First-principles data

compound & method & shortest Ru-Al distance (adsorbate Ru, surface Al) [Å] & shortest Cl-Al distance (adsorbate Cl, surface Al) [Å] & shortest H-Al distance (adsorbate H, surface Al) [Å] & max. Ru-Cl bond length (adsorbate) [Å] & Ru–H bond distance in the adsorbate [Å] \\
\hline
RuHCl$_{3}$ on the Al-terminated (100) surface of RuAl & rev-vdW-DF2 & 2.52 & 2.27 & 1.83 & 2.50 & 1.65 \\